In2CuAu3Sn3 in P3m1, #156 by r2SCAN -> a-axis length 4.609 angstrom, c-axis lattice parameter 11.19 angstrom
ZrSnS3Se in Pmn21, #31 by r2SCAN+D3(BJ) -> a-axis length 3.699 angstrom, b 6.501 angstrom, c-axis lattice parameter 12.01 angstrom